DFT results

compound & space group & functional & result \\
\hline
Ta3Nb3Sb2 & Pmm2 & r2SCAN & ⟨V_Bader⟩(Ta) 17.4 Å3; ⟨V_Bader⟩(Nb) 16.4 Å3; ⟨V_Bader⟩(Sb) 22.7 Å3 \\
orthorhombic CsCuPuTe3 & Cmcm, #63 & r2SCAN+rVV10 & ⟨V_Bader⟩(Cs) 38.5 Å3; ⟨V_Bader⟩(Cu) 16.5 Å3; ⟨V_Bader⟩(Pu) 21.5 Å3; ⟨V_Bader⟩(Te) 43.8 Å3 \\
MoRh & P4/mmm & r2SCAN & ⟨V_Bader⟩(Mo) 13.4 Å3; ⟨V_Bader⟩(Rh) 15.5 Å3 \\
monoclinic CaTa6C3S6 & C2/m, #12 & r2SCAN & ⟨V_Bader⟩(Ca) 14.0 Å3; ⟨V_Bader⟩(Ta) 11.6 Å3; ⟨V_Bader⟩(C) 11.9 Å3; ⟨V_Bader⟩(S) 25.7 Å3 \\
monoclinic FeCr2O8(NO2) & C2/m, #12 & r2SCAN+U+rVV10 & ⟨V_Bader⟩(Fe) 7.5 Å3; ⟨V_Bader⟩(Cr) 7.1 Å3; ⟨V_Bader⟩(N) 6.5 Å3; ⟨V_Bader⟩(O) 14.5 Å3 \\
monoclinic Ca4Rh8P7 & P21/m, #11 & r2SCAN & ⟨V_Bader⟩(Ca) 12.7 Å3; ⟨V_Bader⟩(Rh) 18.2 Å3; ⟨V_Bader⟩(P) 17.5 Å3 \\
tetragonal Sr2Eu2SbAsO & I4mm, #107 & r2SCAN+rVV10 & ⟨V_Bader⟩(Sr) 21.7 Å3; ⟨V_Bader⟩(Eu) 19.8 Å3; ⟨V_Bader⟩(Sb) 52.2 Å3; ⟨V_Bader⟩(As) 44.6 Å3; ⟨V_Bader⟩(O) 14.7 Å3 \\
triclinic Al3B28 & P1, #1 & r2SCAN & ⟨V_Bader⟩(Al) 5.4 Å3; ⟨V_Bader⟩(B) 8.1 Å3 \\
orthorhombic ScCuIn & Pmma, #51 & r2SCAN & ⟨V_Bader⟩(Sc) 12.0 Å3; ⟨V_Bader⟩(Cu) 19.0 Å3; ⟨V_Bader⟩(In) 24.6 Å3 \\
tetragonal Mg2Ag3 & I4/mmm, #139 & r2SCAN & ⟨V_Bader⟩(Mg) 6.2 Å3; ⟨V_Bader⟩(Ag) 25.5 Å3 \\
trigonal HgCr2O7 & P32, #145 & r2SCAN+rVV10 & ⟨V_Bader⟩(Hg) 19.1 Å3; ⟨V_Bader⟩(Cr) 7.1 Å3; ⟨V_Bader⟩(O) 14.8 Å3 \\
orthorhombic Co2SnP & Pmmn, #59 & r2SCAN & ⟨V_Bader⟩(Co) 11.3 Å3; ⟨V_Bader⟩(Sn) 18.7 Å3; ⟨V_Bader⟩(P) 13.8 Å3 \\
triclinic C16H12N2S & P-1, #2 & r2SCAN+rVV10 & ⟨V_Bader⟩(C) 10.3 Å3; ⟨V_Bader⟩(H) 6.7 Å3; ⟨V_Bader⟩(N) 19.1 Å3; ⟨V_Bader⟩(S) 24.9 Å3 \\
orthorhombic Fr2CoSe2 & Ibam, #72 & r2SCAN+rVV10 & ⟨V_Bader⟩(Fr) 43.7 Å3; ⟨V_Bader⟩(Co) 13.8 Å3; ⟨V_Bader⟩(Se) 38.6 Å3 \\
tetragonal magnesium telluride & P4/nmm, #129 & r2SCAN+rVV10 & ⟨V_Bader⟩(Mg) 7.4 Å3; ⟨V_Bader⟩(Te) 55.5 Å3 \\
orthorhombic CaAg6In6 & Immm, #71 & r2SCAN & ⟨V_Bader⟩(Ca) 15.5 Å3; ⟨V_Bader⟩(Ag) 20.1 Å3; ⟨V_Bader⟩(In) 23.0 Å3 \\
Ti2AuAl3 & R-3m & r2SCAN & ⟨V_Bader⟩(Ti) 13.0 Å3; ⟨V_Bader⟩(Au) 31.4 Å3; ⟨V_Bader⟩(Al) 13.1 Å3 \\
orthorhombic Y2Fe3 & Cmce, #64 & r2SCAN & ⟨V_Bader⟩(Y) 17.1 Å3; ⟨V_Bader⟩(Fe) 20.4 Å3 \\
V2MoSn & P4/mmm & r2SCAN & ⟨V_Bader⟩(V) 11.8 Å3; ⟨V_Bader⟩(Mo) 18.0 Å3; ⟨V_Bader⟩(Sn) 21.4 Å3 \\
tetragonal NaAcTc2O8 & I-4, #82 & r2SCAN & ⟨V_Bader⟩(Na) 8.9 Å3; ⟨V_Bader⟩(Ac) 20.7 Å3; ⟨V_Bader⟩(Tc) 11.0 Å3; ⟨V_Bader⟩(O) 15.4 Å3 \\
CaPt2Ga2 & I4/mmm & r2SCAN & ⟨V_Bader⟩(Ca) 13.7 Å3; ⟨V_Bader⟩(Pt) 22.8 Å3; ⟨V_Bader⟩(Ga) 16.3 Å3 \\
Au6In & P4/mmm & r2SCAN & ⟨V_Bader⟩(Au) 20.1 Å3; ⟨V_Bader⟩(In) 15.0 Å3 \\
Sc3Pd2Cu & P-3m1 & r2SCAN & ⟨V_Bader⟩(Sc) 11.1 Å3; ⟨V_Bader⟩(Pd) 25.6 Å3; ⟨V_Bader⟩(Cu) 21.0 Å3 \\
tetragonal CaMnFeP2 & I-4m2, #119 & r2SCAN & ⟨V_Bader⟩(Ca) 13.7 Å3; ⟨V_Bader⟩(Mn) 11.6 Å3; ⟨V_Bader⟩(Fe) 12.4 Å3; ⟨V_Bader⟩(P) 23.1 Å3 \\